First-principles data

Calculations on a Cu2BaSb2Se6(010) slab (space group P-1) (6.8-Å-thick slab) with r2SCAN yield an ionization potential (IP) of 5.4 eV.
Calculations on substitutional Zr on the Ti site (Zr_Ti) in beta-TiAl2O5 (space group Cmcm) (on 1 of 6 sublattice sites) with PBEsol yield a substitutional energy of -0.4 eV.
Calculations on an ordered In0.5Ga0.5Sb(110) slab (space group I-42d) (6.7-Å-thick slab) with HSE03 yield a calculated min. direct gap of 0.875 eV. When bulk In0.5Ga0.5Sb (alloy, F-43m) is measured, the band gap is 0.43 eV.
Calculations on Ti4FeNi (space group P4/mmm) with OFR2 yield an electronic density of states near the Fermi level (within about 0.2 eV) of 0.887 states/eV per atom.